Simulation summary

RhTi<sub>3</sub>Te<sub>5</sub> (R3m) by r2SCAN+rVV10 -> magnetic moment per atom 0.0 μB per atom
bismuthinite (Bi2S3) (Pnma) by PBEsol -> density 7.04 g/cm³; vs expt.: density = 6.78 g/cm³ (orthorhombic, 298 K)
Mg3Cd2O5 (C2/m) by r2SCANh -> cell volume per atom 11 Å³/atom
Cs<sub>4</sub>MoO<sub>5</sub> (I-4) by HSE06 -> calculated VBM–CBM gap 3.0 eV